DFT results

1. Cs4IrH6 (R-3c), 193Ir Mössbauer spectrum: r2SCAN+rVV10 isomer shift against Ir metal (Ir) 0.34 mm/s
2. V6CoIr (Pm-3), 193Ir Mössbauer spectroscopy: r²SCAN isomer shift against Ir metal (Ir) 2.60 mm/s
3. La3Ir2Cu4 (C2/m), 193Ir Mössbauer spectroscopy: r²SCAN isomer shift against Ir metal (Ir) 2.06 mm/s
4. Y2FeIrSi2 (P-4m2), 193Ir Mössbauer spectroscopy: r²SCAN isomer shift against Ir metal (Ir) 0.69 mm/s
5. In7IrVO8 (F-43m), 193Ir Mössbauer spectroscopy: r²SCAN isomer shift against Ir metal (Ir) -0.52 mm/s
6. La6IrGa2 (Amm2), 193Ir Mössbauer spectroscopy: r²SCAN isomer shift against Ir metal (Ir) 2.13 mm/s
7. ScRhIr2B (P4/mmm), 193Ir Mössbauer spectrum: r²SCAN isomer shift against Ir metal (Ir) -0.18 mm/s
8. Ca2IrPtSn4 (Amm2), 193Ir Mössbauer spectrum: r²SCAN isomer shift against Ir metal (Ir) -0.38 mm/s